Relaxed structures from a DFT study of these cases:
- an N vacancy with added H near the interface of Si3N4 on the polar faces of GaN
- an N vacancy near the interface of Si3N4 on the polar faces of GaN

They can include metastable forms and reference structures, such as a clean host or a free molecule. Learned potentials proposed many of the starting structures, and made any amorphous part.

A periodic cell (Ga75H22N145Si50, charge +4), relaxed in r2SCAN:
292
Lattice="11.4786 0 0 -0.4415 11.4701 0 -0.2932 -0.2245 23.9293" pbc="T T T"
H 7.289 10.268 0.034
N 10.158 1.223 0.455
N 0.027 6.626 0.569
N 9.179 4.399 0.699
N 1.69 0.429 0.848
N 6.996 1.965 0.799
N 3.843 2.713 0.844
N 6.13 4.981 0.772
N 2.172 8.853 0.839
N 10.543 9.63 0.798
N 4.301 11.099 0.776
N 0.756 3.559 0.858
N 3.059 5.774 0.876
N 5.272 8.079 0.904
N 8.309 7.352 0.95
N 7.426 10.396 1.025
Ga 8.738 2.494 1.258
Ga 9.239 10.965 1.329
Ga 6.535 0.269 1.437
Ga 0.406 1.67 1.366
Ga 5.696 3.168 1.412
Ga 10.947 4.87 1.437
Ga 4.754 6.264 1.418
Ga 1.79 7.028 1.373
Ga 10.136 7.84 1.369
Ga 0.848 10.178 1.389
Ga 3.376 0.901 1.46
Ga 2.586 4.083 1.47
Ga 7.845 5.558 1.472
Ga 3.924 9.34 1.487
Ga 7.003 8.609 1.576
N 0.369 1.737 3.346
N 8.809 2.502 3.278
N 10.118 7.845 3.337
N 9.235 10.934 3.314
N 6.548 0.194 3.4
N 3.489 0.946 3.411
N 5.67 3.259 3.377
N 2.584 3.998 3.416
N 10.979 4.831 3.36
N 7.889 5.548 3.399
N 4.83 6.314 3.395
N 1.705 7.087 3.365
N 3.925 9.365 3.413
N 0.828 10.12 3.372
N 7.018 8.608 3.486
Ga 7.027 1.992 3.948
Ga 1.698 0.449 3.974
Ga 10.105 1.236 3.984
Ga 3.918 2.731 4.019
Ga 0.819 3.504 3.989
Ga 9.223 4.262 3.981
Ga 6.115 5.027 4.018
Ga 3.04 5.803 3.971
Ga -0.035 6.601 4.018
Ga 8.366 7.331 4.024
Ga 2.141 8.862 4.01
Ga 10.547 9.646 3.976
Ga 7.468 10.429 3.997
Ga 4.361 11.156 4.046
Ga 5.239 8.082 4.051
N 7.034 1.985 5.935
N 1.715 0.456 5.96
N 10.117 1.224 5.962
N 3.931 2.74 5.981
N 0.837 3.503 5.959
N 9.24 4.271 5.95
N 6.142 5.029 5.977
N 3.048 5.801 5.951
N -0.04 6.583 5.989
N 8.369 7.342 5.995
N 5.247 8.094 6
N 2.158 8.874 5.974
N 10.553 9.646 5.964
N 7.474 10.416 5.964
N 4.369 11.159 6.004
Ga 7.018 8.633 6.55
Ga 6.582 0.212 6.584
Ga 3.472 0.965 6.599
Ga 0.406 1.723 6.601
Ga 8.786 2.486 6.572
Ga 5.7 3.235 6.574
Ga 2.608 4.019 6.576
Ga 11.011 4.778 6.563
Ga 7.909 5.54 6.551
Ga 4.808 6.297 6.577
Ga 1.751 7.086 6.571
Ga 10.134 7.876 6.586
Ga 3.919 9.374 6.596
Ga 0.847 10.155 6.589
Ga 9.231 10.919 6.581
N 5.707 3.227 8.549
N 11.042 4.777 8.544
N 7.92 5.55 8.532
N 4.824 6.286 8.547
N 1.768 7.089 8.538
N 7.016 8.638 8.523
N 6.583 0.201 8.569
N 3.481 0.966 8.574
N 0.422 1.71 8.595
N 8.795 2.495 8.55
N 2.621 4.013 8.554
N 10.152 7.901 8.628
N 3.921 9.361 8.556
N 0.866 10.155 8.594
N 9.232 10.922 8.571
Ga 8.331 7.359 9.033
Ga 9.269 4.278 9.092
Ga 6.142 5.004 9.112
Ga 0.026 6.564 9.079
Ga 5.251 8.082 9.109
Ga 4.355 11.148 9.148
Ga 10.122 1.234 9.186
Ga 7.033 1.977 9.187
Ga 3.939 2.742 9.187
Ga 0.886 3.485 9.195
Ga 3.056 5.789 9.174
Ga 2.172 8.86 9.209
Ga 10.591 9.739 9.174
Ga 7.467 10.407 9.173
Ga 1.754 0.449 9.267
N 8.379 7.381 11.033
N 10.105 1.238 11.141
N 9.302 4.34 11.07
N 6.185 4.982 11.116
N 3.048 5.786 11.14
N 0.012 6.625 11.081
N 5.276 8.039 11.068
N 4.321 11.102 11.102
N 7.055 1.965 11.185
N 3.951 2.749 11.165
N 0.887 3.492 11.206
N 2.181 8.831 11.189
N 7.465 10.383 11.17
N 1.769 0.421 11.282
Ga 10.171 7.947 11.25
N 10.588 9.757 11.411
Ga 7.93 5.581 11.474
Ga 11.089 4.841 11.61
Ga 6.513 0.157 11.72
Ga 8.832 2.56 11.707
Ga 4.832 6.252 11.684
Ga 7.009 8.592 11.65
Ga 3.972 9.301 11.706
Ga 3.545 0.965 11.824
Ga 0.395 1.69 11.845
Ga 5.713 3.205 11.779
Ga 1.76 7.058 11.819
Ga 2.647 4.022 11.865
Ga 9.137 11.024 11.886
Ga 0.99 10.112 12.027
H 9.478 6.427 13.012
H 0.23 1.508 13.382
N 6.088 -0.06 13.543
H 3.932 1.168 13.472
N 8.699 6.007 13.53
N 9.045 3.005 13.569
N 5.036 6.08 13.605
N 6.908 8.21 13.567
N -0.324 5.096 13.666
N 4.11 8.753 13.744
N 5.546 3.159 13.845
H 0.199 4.228 13.838
N 2.886 4.233 13.772
N 1.658 7.116 13.763
N 9.017 0.023 13.94
N 1.568 9.804 13.961
H 6.503 3.375 14.14
Si 9.49 4.539 14.137
H 4.406 9.696 14.062
Si 5.4 7.61 14.217
Si 4.502 4.621 14.323
Si 8.063 7.365 14.362
Si 5.472 1.29 14.512
Si 2.493 8.43 14.491
H 9.311 11.008 14.502
H 0.413 2.436 14.57
Si 6.942 11.236 14.627
Si 8.809 1.74 14.722
Si 0.703 6.224 14.789
N 7.202 1.431 15.209
N 0.544 3.199 15.242
Si 2.166 3.707 15.217
Si 0.883 10.55 15.272
N 1.5 0.747 15.517
N 10.662 10.572 15.704
N 3.378 2.654 15.81
N 9.272 4.351 15.777
N 8.543 7.931 15.84
N 4.628 0.402 15.905
N 5.745 7.646 15.914
N 6.597 10.205 15.921
N 10.031 1.77 15.964
N 4.594 4.839 16.042
N 1.758 5.287 16.147
N -0.33 6.72 16.077
N 2.843 8 16.161
Si -0.136 0.743 16.31
Si 3 1.103 16.308
Si 10.608 3.353 16.265
H 9.185 5.129 16.424
Si 7.037 8.666 16.487
Si 9.884 7.57 16.943
Si 4.404 7.91 16.931
N 1.312 9.973 16.903
Si 5.262 10.874 16.943
Si 4.444 3.357 16.983
H 6.348 2.139 17.066
Si 3.337 5.451 17.098
Si 0.407 5.639 17.314
Si -0.332 10.168 17.344
N 4.268 9.55 17.538
N 5.602 2.386 17.724
N 11.068 4.117 17.692
Si 2.529 9.133 17.656
H 6.838 6.029 17.808
N 2.538 1.35 17.926
N -0.146 0.282 18.025
N 10.335 8.88 17.97
N 3.257 4.038 18.069
N 9.416 6.401 18.08
N 3.999 6.674 18.08
N 6.837 0.139 18.172
N 7.111 8.772 18.165
H 2.039 0.6 18.381
N 0.611 6.687 18.65
H 8.687 2.09 18.763
Si 7.925 5.966 18.801
Si 2.589 2.733 18.934
Si 7.359 10.38 18.907
Si 5.865 1.285 19.156
N 9.621 2.157 19.157
Si 10.03 3.827 19.154
N 8.344 4.401 19.342
Si 10.552 6.483 19.44
N 2.09 8.822 19.358
Si 10.361 0.65 19.466
N 8.973 10.645 19.511
Si 6.495 8.116 19.743
Si 10.098 9.276 19.684
Si 4.259 6.249 19.83
N 4.939 -0.068 19.925
N 1.253 3.009 19.994
Si 1.609 7.248 20.017
N 3.802 2.32 20.054
N 5.401 4.881 20.115
N 10.905 4.948 20.12
N 7.493 6.842 20.236
N 4.878 7.904 20.241
N 2.566 5.838 20.311
N 9.874 7.75 20.336
N 6.614 9.751 20.317
N 6.379 2.463 20.366
N 2.122 0.317 20.5
Si 7.097 4.02 20.451
N -0.037 9.871 20.616
Si 1.708 10.061 20.607
Si 1.114 4.631 20.668
Si 3.753 0.759 20.776
Si 4.872 3.367 20.756
Si 4.755 9.738 20.808
Si 1.108 1.575 21.092
H -0.4 10.677 21.148
N 10.977 0.902 21.165
Si 8.671 7.352 21.502
N 0.686 7.352 21.587
H 0.158 8.225 21.551
N 3.12 9.867 21.679
Si 7.232 10.095 21.93
N 8.344 0.278 22.152
N 7.348 4.297 22.175
N 8.17 8.736 22.317
N 4.067 0.948 22.447
N 4.497 3.64 22.406
N 0.759 4.821 22.358
N 9.532 6.017 22.382
N 5.505 10.148 22.396
H 7.543 0.823 22.497
Si 9.784 1.243 22.531
N 10.108 3.02 22.526
N 1.665 2.295 22.554
H 5.479 6.11 22.552
Si -0.179 6.228 22.694
Si 8.955 4.382 22.855
Si 5.773 4.719 22.958
Si 4.035 10.837 22.96
Si 3.42 2.405 23.058
Si 0.365 3.338 23.072
H 1.936 8.625 23.747
H 10.185 9.39 23.706
H 5.026 7.907 23.814
H 7.959 7.276 23.869

A periodic cell (Ga75H22N145Si50, charge +4), relaxed in r2SCAN:
292
Lattice="11.4786 0 0 -0.4415 11.4701 0 -0.2932 -0.2245 23.9293" pbc="T T T"
H 7.293 10.274 0.032
N 10.159 1.219 0.456
N 0.03 6.624 0.566
N 9.18 4.396 0.697
N 1.692 0.427 0.845
N 6.997 1.963 0.794
N 3.845 2.71 0.843
N 6.131 4.978 0.769
N 2.173 8.852 0.842
N 10.545 9.629 0.799
N 4.303 11.096 0.775
N 0.759 3.557 0.857
N 3.06 5.772 0.869
N 8.311 7.351 0.947
N 5.273 8.077 0.904
N 7.428 10.395 1.024
Ga 8.737 2.492 1.264
Ga 9.241 10.963 1.336
Ga 6.538 0.269 1.442
Ga 0.409 1.667 1.371
Ga 5.699 3.166 1.416
Ga 10.948 4.866 1.438
Ga 4.753 6.263 1.421
Ga 1.793 7.026 1.376
Ga 10.138 7.839 1.371
Ga 0.85 10.178 1.394
Ga 3.376 0.899 1.464
Ga 2.589 4.083 1.473
Ga 7.846 5.557 1.473
Ga 3.925 9.338 1.492
Ga 7.003 8.608 1.577
N 0.369 1.738 3.348
N 8.81 2.502 3.279
N 10.119 7.845 3.335
N 9.236 10.934 3.316
N 6.549 0.195 3.402
N 3.489 0.947 3.413
N 5.671 3.259 3.376
N 2.586 3.999 3.416
N 10.98 4.831 3.358
N 7.889 5.548 3.396
N 4.829 6.315 3.394
N 1.707 7.087 3.365
N 3.926 9.365 3.416
N 0.829 10.121 3.374
N 7.018 8.609 3.484
Ga 1.698 0.449 3.982
Ga 10.106 1.237 3.991
Ga 7.028 1.994 3.955
Ga 3.919 2.733 4.024
Ga 0.82 3.505 3.995
Ga 9.224 4.264 3.985
Ga 6.116 5.028 4.021
Ga 3.041 5.804 3.978
Ga -0.035 6.601 4.021
Ga 8.366 7.332 4.025
Ga 2.14 8.862 4.015
Ga 10.547 9.645 3.981
Ga 7.469 10.428 4.003
Ga 4.362 11.157 4.05
Ga 5.241 8.082 4.056
N 7.034 1.991 5.939
N 9.241 4.275 5.949
N 1.713 0.458 5.966
N 10.116 1.227 5.967
N 3.931 2.744 5.985
N 0.835 3.508 5.961
N 6.143 5.033 5.975
N 3.048 5.805 5.955
N -0.04 6.584 5.986
N 8.369 7.344 5.987
N 5.248 8.096 6.003
N 2.156 8.877 5.977
N 10.552 9.646 5.963
N 7.475 10.418 5.968
N 4.369 11.162 6.006
Ga 6.583 0.217 6.585
Ga 3.472 0.969 6.603
Ga 0.405 1.729 6.608
Ga 8.787 2.494 6.581
Ga 5.701 3.243 6.583
Ga 2.605 4.022 6.582
Ga 11.008 4.783 6.574
Ga 7.91 5.545 6.556
Ga 4.811 6.298 6.585
Ga 1.747 7.088 6.577
Ga 10.131 7.875 6.591
Ga 7.022 8.632 6.557
Ga 3.919 9.376 6.598
Ga 0.843 10.156 6.597
Ga 9.234 10.92 6.588
N 7.922 5.559 8.525
N 1.763 7.093 8.542
N 7.022 8.638 8.529
N 6.583 0.209 8.568
N 3.478 0.972 8.576
N 0.422 1.72 8.6
N 8.796 2.507 8.555
N 5.708 3.241 8.556
N 2.615 4.018 8.558
N 11.036 4.786 8.551
N 4.828 6.288 8.553
N 10.147 7.898 8.611
N 3.921 9.366 8.557
N 0.857 10.156 8.604
N 9.238 10.922 8.578
Ga 9.26 4.297 9.118
Ga 6.161 5.017 9.139
Ga 0.015 6.574 9.095
Ga 8.338 7.355 9.061
Ga 5.253 8.086 9.107
Ga 4.355 11.155 9.143
Ga 10.121 1.241 9.185
Ga 7.034 1.988 9.187
Ga 3.939 2.752 9.185
Ga 0.876 3.499 9.208
Ga 3.056 5.795 9.172
Ga 2.17 8.864 9.208
Ga 10.582 9.715 9.188
Ga 7.466 10.413 9.166
Ga 1.748 0.454 9.266
N 8.374 7.388 11.049
N 10.105 1.246 11.139
N 9.293 4.357 11.082
N 6.207 5.004 11.131
N 3.051 5.794 11.136
N 0.013 6.633 11.086
N 5.274 8.053 11.068
N 4.319 11.114 11.099
N 7.054 1.978 11.184
N 3.952 2.76 11.164
N 0.875 3.507 11.222
N 2.182 8.839 11.191
N 7.46 10.402 11.16
N 1.766 0.427 11.286
Ga 10.154 7.913 11.364
N 10.579 9.738 11.445
Ga 11.067 4.861 11.647
Ga 7.952 5.606 11.628
Ga 7.009 8.612 11.634
Ga 6.512 0.174 11.709
Ga 8.834 2.575 11.71
Ga 4.838 6.26 11.675
Ga 3.972 9.312 11.697
Ga 3.543 0.978 11.804
Ga 0.39 1.702 11.847
Ga 5.719 3.23 11.771
Ga 1.76 7.061 11.809
Ga 2.641 4.033 11.858
Ga 9.137 11.03 11.865
Ga 0.984 10.115 12.021
H 0.227 1.482 13.382
N 6.076 -0.045 13.533
H 3.948 1.194 13.48
N 9.056 3.01 13.57
N 8.45 5.883 13.592
N 5.013 6.114 13.603
N 6.917 8.279 13.568
N 11.105 5.127 13.681
N 5.547 3.18 13.839
N 2.896 4.242 13.762
N 1.657 7.115 13.759
N 4.118 8.769 13.75
N 9.001 0.043 13.929
H 0.115 4.241 13.893
N 1.572 9.794 13.965
H 6.504 3.394 14.135
Si 9.413 4.582 14.129
H 4.399 9.72 14.058
Si 8.062 7.312 14.241
Si 5.417 7.633 14.197
Si 4.509 4.64 14.309
Si 5.443 1.307 14.491
H 0.415 2.427 14.541
Si 2.504 8.419 14.484
H 9.308 11.05 14.473
Si 6.927 11.267 14.611
Si 8.798 1.764 14.717
Si 0.68 6.22 14.761
N 7.189 1.448 15.206
N 0.547 3.194 15.209
Si 2.167 3.707 15.194
Si 0.883 10.526 15.274
H 9.127 9.011 15.445
N 1.472 0.722 15.529
N 8.659 8.118 15.741
N 10.65 10.518 15.723
N 3.366 2.642 15.798
N 9.29 4.331 15.78
N 4.614 0.396 15.902
N 5.795 7.629 15.907
N 6.595 10.231 15.911
N 10.031 1.756 15.961
N 4.593 4.833 16.033
N 1.761 5.277 16.137
N -0.313 6.721 16.084
Si 10.621 3.343 16.242
N 2.869 7.985 16.155
Si -0.158 0.717 16.31
Si 2.984 1.095 16.304
H 9.169 5.087 16.443
Si 7.007 8.707 16.483
Si 4.429 7.891 16.923
N 1.334 9.959 16.905
Si 5.254 10.887 16.94
Si 4.439 3.348 16.968
Si 9.957 7.555 16.985
H 6.345 2.136 17.056
Si 3.339 5.444 17.085
Si 0.427 5.613 17.308
Si -0.293 10.162 17.377
N 4.293 9.534 17.531
N 5.598 2.38 17.715
N 11.08 4.1 17.683
Si 2.553 9.114 17.653
H 6.826 6.019 17.805
N 2.533 1.346 17.923
N -0.141 0.272 18.03
N 10.36 8.877 17.991
N 3.257 4.032 18.059
N 9.396 6.399 18.065
N 4.011 6.662 18.073
N 6.84 0.139 18.17
N 7.137 8.771 18.152
H 2.048 0.595 18.392
N 0.604 6.673 18.645
H 8.698 2.073 18.727
Si 7.911 5.954 18.799
Si 2.592 2.73 18.928
Si 7.364 10.383 18.907
Si 10.032 3.812 19.14
Si 5.86 1.285 19.151
N 9.619 2.144 19.151
N 8.345 4.393 19.334
Si 10.548 6.465 19.441
N 2.092 8.812 19.354
Si 10.364 0.644 19.473
N 8.977 10.638 19.514
Si 6.497 8.111 19.741
Si 10.099 9.27 19.706
Si 4.263 6.239 19.823
N 4.937 -0.076 19.916
N 3.809 2.311 20.044
N 1.258 3.002 19.992
Si 1.608 7.239 20.014
N 5.405 4.873 20.109
N 10.901 4.931 20.112
N 7.493 6.836 20.23
N 4.88 7.899 20.231
N 2.567 5.83 20.299
N 9.873 7.735 20.331
N 6.616 9.745 20.309
N 6.381 2.455 20.362
Si 7.103 4.008 20.45
N 2.124 0.309 20.497
N -0.034 9.863 20.629
Si 1.714 10.053 20.608
Si 1.115 4.621 20.666
Si 3.755 0.753 20.772
Si 4.874 3.361 20.752
Si 4.756 9.735 20.804
Si 1.112 1.569 21.091
N 10.981 0.896 21.165
H -0.391 10.676 21.155
Si 8.671 7.34 21.503
H 0.163 8.216 21.55
N 0.687 7.341 21.581
N 3.124 9.86 21.677
Si 7.234 10.09 21.928
N 8.347 0.271 22.15
N 7.35 4.29 22.171
N 8.174 8.731 22.304
N 4.07 0.943 22.442
N 4.498 3.635 22.401
N 0.758 4.814 22.353
N 9.534 6.008 22.378
N 5.508 10.144 22.388
H 7.547 0.814 22.502
Si 9.786 1.237 22.539
N 10.111 3.013 22.524
H 5.483 6.102 22.544
N 1.668 2.289 22.551
Si -0.177 6.221 22.696
Si 8.956 4.373 22.857
Si 5.774 4.713 22.957
Si 4.039 10.833 22.961
Si 3.423 2.399 23.058
Si 0.367 3.331 23.072
H 1.938 8.625 23.749
H 10.19 9.392 23.707
H 5.024 7.905 23.813
H 7.959 7.273 23.867

A periodic cell (Ga75H22N145Si50, charge +4), relaxed in r2SCAN:
292
Lattice="11.4786 0 0 -0.4415 11.4701 0 -0.2932 -0.2245 23.9293" pbc="T T T"
H 7.294 10.279 0.028
N 10.16 1.222 0.455
N 0.029 6.626 0.566
N 9.181 4.398 0.696
N 1.693 0.429 0.842
N 6.998 1.964 0.792
N 3.847 2.712 0.843
N 6.132 4.98 0.769
N 2.174 8.853 0.841
N 10.546 9.631 0.797
N 4.306 11.097 0.774
N 0.759 3.558 0.859
N 3.06 5.773 0.867
N 8.312 7.353 0.944
N 5.274 8.078 0.902
N 7.429 10.397 1.021
Ga 8.738 2.494 1.266
Ga 9.242 10.964 1.336
Ga 6.54 0.271 1.442
Ga 0.41 1.668 1.373
Ga 5.701 3.167 1.416
Ga 10.949 4.868 1.44
Ga 4.753 6.264 1.421
Ga 1.794 7.028 1.376
Ga 10.138 7.842 1.371
Ga 0.851 10.18 1.394
Ga 3.378 0.9 1.463
Ga 2.59 4.085 1.473
Ga 7.847 5.56 1.472
Ga 3.926 9.34 1.491
Ga 7.004 8.61 1.574
N 0.371 1.738 3.348
N 8.811 2.503 3.279
N 10.121 7.847 3.334
N 9.237 10.936 3.314
N 6.551 0.197 3.401
N 3.491 0.948 3.412
N 5.673 3.26 3.376
N 2.587 4.001 3.417
N 10.981 4.832 3.358
N 7.891 5.549 3.395
N 4.831 6.316 3.393
N 1.708 7.089 3.365
N 3.927 9.367 3.414
N 0.83 10.123 3.373
N 7.02 8.611 3.481
Ga 1.7 0.45 3.983
Ga 10.107 1.238 3.992
Ga 7.029 1.994 3.957
Ga 3.921 2.734 4.024
Ga 0.821 3.506 3.995
Ga 9.225 4.265 3.985
Ga 6.118 5.029 4.02
Ga 3.042 5.805 3.979
Ga -0.034 6.602 4.02
Ga 8.367 7.333 4.024
Ga 2.142 8.863 4.015
Ga 10.549 9.647 3.98
Ga 7.471 10.429 4.003
Ga 4.364 11.158 4.05
Ga 5.243 8.083 4.054
N 7.037 1.99 5.939
N 9.243 4.275 5.948
N 1.715 0.459 5.965
N 10.117 1.227 5.966
N 3.934 2.745 5.984
N 0.837 3.508 5.962
N 6.145 5.033 5.973
N 3.05 5.805 5.955
N -0.038 6.585 5.985
N 8.37 7.345 5.985
N 5.25 8.097 5.999
N 2.158 8.878 5.977
N 10.554 9.648 5.961
N 7.477 10.419 5.966
N 4.372 11.163 6.005
Ga 6.587 0.217 6.588
Ga 3.474 0.969 6.603
Ga 0.406 1.728 6.608
Ga 8.789 2.494 6.582
Ga 5.704 3.244 6.583
Ga 2.607 4.022 6.58
Ga 11.01 4.784 6.573
Ga 7.912 5.547 6.556
Ga 4.814 6.299 6.584
Ga 1.749 7.089 6.576
Ga 10.133 7.877 6.59
Ga 7.024 8.633 6.556
Ga 3.922 9.377 6.597
Ga 0.843 10.157 6.597
Ga 9.235 10.92 6.591
N 7.925 5.559 8.522
N 1.765 7.094 8.541
N 7.023 8.639 8.524
N 6.587 0.207 8.57
N 3.481 0.972 8.575
N 0.422 1.719 8.6
N 8.799 2.505 8.556
N 5.712 3.241 8.557
N 2.618 4.017 8.556
N 11.039 4.787 8.551
N 4.832 6.289 8.55
N 10.149 7.901 8.605
N 3.924 9.367 8.555
N 0.858 10.158 8.602
N 9.239 10.921 8.58
Ga 9.26 4.296 9.116
Ga 6.166 5.018 9.14
Ga 0.014 6.579 9.091
Ga 8.339 7.357 9.059
Ga 5.258 8.087 9.109
Ga 4.359 11.155 9.144
Ga 10.121 1.238 9.191
Ga 7.037 1.986 9.189
Ga 3.942 2.751 9.185
Ga 0.879 3.497 9.201
Ga 3.061 5.794 9.165
Ga 2.174 8.867 9.202
Ga 10.583 9.715 9.194
Ga 7.469 10.408 9.175
Ga 1.75 0.454 9.266
N 8.374 7.392 11.035
N 10.105 1.243 11.147
N 9.296 4.353 11.08
N 6.213 5.004 11.129
N 3.055 5.791 11.128
N 0.013 6.636 11.087
N 5.276 8.052 11.066
N 4.323 11.115 11.098
N 7.057 1.976 11.187
N 3.955 2.759 11.164
N 0.877 3.506 11.218
N 2.184 8.845 11.185
N 7.463 10.394 11.168
N 1.769 0.428 11.284
Ga 10.148 7.914 11.37
N 10.581 9.738 11.434
Ga 11.07 4.86 11.623
Ga 7.958 5.614 11.633
Ga 6.517 0.169 11.712
Ga 8.835 2.576 11.715
Ga 4.842 6.259 11.672
Ga 7.012 8.602 11.661
Ga 3.976 9.313 11.694
Ga 3.548 0.976 11.81
Ga 0.392 1.699 11.843
Ga 5.723 3.231 11.768
Ga 2.644 4.031 11.848
Ga 1.77 7.066 11.784
Ga 9.137 11.024 11.881
Ga 0.979 10.116 12.015
H 0.236 1.492 13.383
N 6.088 -0.054 13.536
H 3.949 1.183 13.474
N 8.465 5.89 13.55
N 9.058 3.012 13.583
N 4.991 6.108 13.598
N 6.909 8.236 13.573
N -0.352 5.118 13.685
N 1.686 7.115 13.742
N 4.112 8.777 13.743
N 5.546 3.175 13.842
N 2.883 4.24 13.764
N 9.014 0.03 13.941
H 0.109 4.215 13.89
N 1.547 9.792 13.966
H 6.503 3.401 14.133
Si 9.401 4.598 14.11
H 4.412 9.722 14.05
Si 5.407 7.626 14.199
Si 4.505 4.638 14.306
Si 8.069 7.294 14.29
Si 5.471 1.298 14.495
H 0.413 2.419 14.534
Si 2.506 8.438 14.473
H 9.304 11.008 14.498
Si 6.94 11.237 14.618
Si 8.81 1.744 14.714
Si 0.747 6.154 14.694
N 7.2 1.433 15.207
N 0.555 3.181 15.209
Si 2.177 3.678 15.19
Si 0.864 10.537 15.274
N 1.501 0.726 15.537
N 10.643 10.576 15.712
N 3.38 2.639 15.803
N 9.366 4.413 15.77
N 8.526 7.9 15.802
N 4.63 0.396 15.9
N 5.723 7.644 15.906
N 6.594 10.202 15.912
N 10.03 1.779 15.973
N 4.59 4.832 16.033
N 1.743 5.272 16.129
N -0.207 6.88 16.111
Si 10.629 3.357 16.235
N 2.818 7.99 16.158
Si -0.142 0.746 16.314
Si 3.008 1.09 16.307
H 0.498 7.598 16.369
Si 7.03 8.649 16.449
H 9.159 5.129 16.456
Si 4.39 7.908 16.918
N 1.271 9.917 16.903
Si 5.266 10.87 16.928
Si 4.444 3.349 16.971
Si 9.778 7.606 16.967
H 6.34 2.128 17.053
Si 3.349 5.443 17.088
Si 0.459 5.571 17.366
Si -0.361 10.175 17.35
N 4.257 9.55 17.526
N 5.601 2.382 17.717
N 11.091 4.093 17.689
Si 2.529 9.139 17.666
H 6.843 6.01 17.793
N 2.542 1.339 17.925
N -0.149 0.283 18.033
N 10.31 8.88 17.976
N 3.248 4.031 18.057
N 9.421 6.38 18.064
N 3.989 6.671 18.073
N 7.12 8.764 18.14
N 6.837 0.133 18.164
H 2.03 0.595 18.378
N 0.627 6.685 18.641
H 8.702 2.083 18.736
Si 7.921 5.95 18.796
Si 2.592 2.724 18.931
Si 7.359 10.372 18.891
Si 5.865 1.278 19.149
N 9.62 2.149 19.167
Si 10.034 3.813 19.164
N 8.352 4.392 19.342
Si 10.559 6.48 19.43
N 2.088 8.818 19.365
Si 10.36 0.645 19.478
N 8.97 10.641 19.514
Si 6.497 8.11 19.723
Si 10.091 9.276 19.703
Si 4.265 6.243 19.823
N 4.939 -0.074 19.919
N 3.806 2.315 20.05
N 1.255 3.003 19.991
Si 1.62 7.246 20.033
N 5.405 4.873 20.102
N 10.919 4.947 20.105
N 7.497 6.838 20.221
N 4.881 7.897 20.228
N 2.571 5.83 20.312
N 9.878 7.738 20.326
N 6.615 9.743 20.303
N 6.381 2.455 20.36
N 2.124 0.312 20.501
Si 7.103 4.007 20.452
N -0.04 9.866 20.626
Si 1.71 10.059 20.616
Si 1.125 4.622 20.675
Si 3.756 0.754 20.774
Si 4.875 3.362 20.752
Si 4.759 9.735 20.802
Si 1.111 1.57 21.095
N 10.98 0.896 21.169
H -0.399 10.68 21.151
Si 8.673 7.34 21.496
N 0.688 7.346 21.586
H 0.162 8.22 21.551
N 3.125 9.862 21.678
Si 7.236 10.09 21.92
N 8.347 0.271 22.151
N 7.351 4.291 22.17
N 8.179 8.732 22.297
N 4.072 0.945 22.443
N 4.5 3.637 22.4
N 0.758 4.816 22.357
N 9.535 6.009 22.372
N 5.511 10.144 22.386
H 7.548 0.81 22.509
Si 9.785 1.238 22.541
N 10.111 3.016 22.521
H 5.485 6.104 22.542
N 1.669 2.294 22.552
Si -0.178 6.223 22.7
Si 8.957 4.375 22.857
Si 5.774 4.715 22.958
Si 4.043 10.834 22.961
Si 3.425 2.401 23.059
Si 0.367 3.332 23.075
H 1.939 8.627 23.748
H 10.19 9.394 23.706
H 5.023 7.906 23.812
H 7.961 7.275 23.864
